Simulation summary

Task: estimate the r²SCAN result for Au9Ti [C2/m].
Answer: abs. cross section per particle volume (small sphere in water, 400–700 nm) 16 μm²/μm³ and abs. cross section per particle volume (small sphere in water, 700–1350 nm) 3.3 μm²/μm³

Task: estimate the r²SCAN result for RhPd2Sn2 [Cmc21].
Answer: abs. cross section per particle volume (small sphere in water, 400–700 nm) 17 μm²/μm³ and abs. cross section per particle volume (small sphere in water, 700–1350 nm) 5.6 μm²/μm³